Simulation summary

PBEsol run on Ti5S8 (space group C2/m), (001) plane strained biaxially by +2.4% finished: V/N = 17.9 Å³/atom
GW (G0W0 from PBE) run on wurtzite aluminum nitride, +1.5% shear deformation between [0001] and [1-100] finished: computed band gap = 5.78 eV [expt.: unstrained AlN (adamantine, P63mc): band gap = 6.2 eV (300 K)]